First-principles data

compound, system, method, remark, result
amorphous HfO2 with 6.7×10¹⁴ OH/cm², "reaction Hf(NMe2)4 → HfC8H24N4(H)* (in which the surface's O-H bond parts, with what it took from the surface in brackets; Hf(NMe2)4 = tetrakis(dimethylamido)hafnium) at a full inhibitor layer of 1,2-ethanedithiol (bound by ethanedithiol + OH* → C2H5S2* + H2O; 3.3 per nm²), less one molecule per cell,, 1.19 nm² cell, gas at 10 Pa", transition-state theory on r2SCAN+rVV10, "not checked against measurements; from a constrained structure, not a true saddle; one patch of a glass that a learned potential made; the product can fall back, so it assumes a further step that takes 1 s; with estimated vibrations", "log10 of the net turnover frequency in s⁻¹ at 150 °C, neglecting competing reactions -2.2; log10 of the net turnover frequency in s⁻¹ at 250 °C, neglecting competing reactions -5.7; log10 of the net turnover frequency in s⁻¹ at 350 °C, neglecting competing reactions -8.2"
"W(110)-(2×1)-O (0.5 ML, threefold hollow sites)", "HfCl4 adsorbed on a full inhibitor layer of aniline (bound by aniline → C6H6N* + ½ H2; 3.5 per nm²), less one molecule per cell,, 1.70 nm² cell", transition-state theory on rev-vdW-DF2//r2SCAN+rVV10, "not checked against measurements; the inhibitors move aside, over an unknown barrier; with estimated vibrations", "Arrhenius Ea for molecular desorption at 250 °C 0.51 eV; lg(k_des/s⁻¹), molecular desorption, T = 150 °C 11.2; lg(k_des/s⁻¹), molecular desorption, T = 250 °C 12.4"
pristine (100) surface of TiN, "reaction Ru(EtCp)(NC4H4) → C11H12NRu* + H* (by C-H scission, with the H going to the surface's N; Ru(EtCp)(NC4H4) = (ethylcyclopentadienyl)(pyrrolyl)ruthenium), 1.16 nm² cell", rev-vdW-DF2//r2SCAN+rVV10, "r2SCAN+rVV10 missed its lab check on barriers; a lower, reacted state exists; crowded by its periodic images", reaction barrier from the adsorbed state 1.04 eV
bare Mo(110), "H2 adsorbed on a full inhibitor layer of (diethylamino)trimethylsilane (bound by SiMe3(NEt2) → C4H10N* + SiC3H9*; 1.3 per nm²), 1.54 nm² cell", rev-vdW-DF2//r2SCAN+rVV10, r2SCAN+rVV10 missed its lab check on layers' densities and losses, ΔE_ads for the molecularly adsorbed state (negative = stable) -0.14 eV
bare Cu(111) surface, "reaction [C2H3O2]* + Hf(OiPr)4 → OiPr* + [C2H3O2]Hf(OiPr)3* (Hf(OiPr)4 = tetraisopropoxohafnium) at a full inhibitor layer of acetic acid (bound by AcOH → C2H3O2* + ½ H2; 6.7 per nm²), 1.48 nm² cell", rev-vdW-DF2//r2SCAN+rVV10, "not checked against measurements; a product has no bond to the surface, and might desorb", energy of the adsorbed products relative to the separated reactants 0.16 eV
amorphous SiO2 with 4.1 OH per nm², "H2O adsorbed on a full inhibitor layer of trimethoxy(phenyl)silane (bound by SiPh(OMe)3 + H* → SiC8H11O2* + CH4O; 2.1 per nm²), 1.45 nm² cell", transition-state theory on ωB97M-V//r2SCAN+rVV10, r2SCAN+rVV10 missed its lab check on layers' densities and losses; one patch of a glass that a learned potential made; the slab has a lower form, "Arrhenius Ea for molecular desorption at 250 °C 0.59 eV; lg(k_des/s⁻¹), molecular desorption, T = 150 °C 9.5; lg(k_des/s⁻¹), molecular desorption, T = 250 °C 10.9; lg(k_des/s⁻¹), molecular desorption, T = 350 °C 11.8; lg(k_des/s⁻¹), molecular desorption, T = 450 °C 12.4"
bare Ru(0001) surface, "reaction Ru(EtCp)2 → C14H17Ru* + H* (by C-H scission; Ru(EtCp)2 = bis(ethylcyclopentadienyl)ruthenium) at a full inhibitor layer of (diethylamino)trimethylsilane (bound by SiMe3(NEt2) → SiC7H18N* + ½ H2; 1.9 per nm²), 1.57 nm² cell, gas at 10 Pa", transition-state theory on r2SCAN+rVV10, "not checked against measurements; the inhibitors move aside, over an unknown barrier; with estimated vibrations", "Arrhenius activation energy Ea with the adsorbed state as initial state, T = 250 °C 0.74 eV; log10 of the first-order pre-exponential factor for reaction of the adsorbed species in s⁻¹ at 250 °C 12.8; log10 k_fwd (k_fwd in s⁻¹, adsorbed reactant) at 250 °C 5.7; common logarithm of the rate coefficient for the reverse process (per second) at 250 °C 5.3; log10 of the reaction probability at 250 °C -7.2"